{"compound": "beta-trisilicon tetranitride", "system": "Y on the Si site (Y_Si), charge +1, spin 1, about Cs symmetry, nucleus: N with 2 Si at 1.78 Å, with the most spin", "method": "DD-PBE0 on HSE06 geometries", "isotropic ¹⁴N hyperfine coupling a [MHz]": 35.4, "axial ¹⁴N hyperfine coupling b (A∥ = a + 2b) [MHz]": -19.1, "quadrupole coupling eQVzz/h of ¹⁴N [MHz]": -3.44, "net spin on the atom (in its Voronoi cell) [electrons]": 1.480}